First-principles data

We ran HSE06 on silicon-site lead in alpha-quartz O$_{2}$Si (charge +1, spin 1/2, about C1 symmetry, nucleus: O with 1 Si at 1.70 Å and 1 Pb at 2.21 Å, with the most spin) (remark: HSE06, which gave the structure, may spread the hole too far) and found that its p contribution to the site's PAW-sphere spin magnetisation is 0.674 electrons.